In3AlP4 (I-42m), -1.6% biaxial strain in the (100) plane by r2SCAN+D3(BJ)-ATM -> relative permittivity εr (electronic contribution, averaged over directions) 8.868, direction-averaged n(0) 2.978